DFT results

Q: What does r2SCAN give for chalcopyrite-type CuPN₂ (+0.8% axial strain in the [001] direction)?
A: The atomic volume is 9.6 Å³/atom.

Q: What does PET-OMAD-S (machine-learned potential) give for Sn₂GePb₅ (space group Cmm2)?
A: The atomic volume is 37.1 Å³/atom.